Si(111), with one OH on each top Si atom, etch step (*Si)3Si(OH) + HF(g) + H2O(g) → (*Si)3SiF + H2O(g) + H2O(g) (HF replacing OH, with H2O as the proton's relay), 1.15 nm² cell by r²SCAN+rVV10 → length of the new Si-F bond in the product 1.63 Å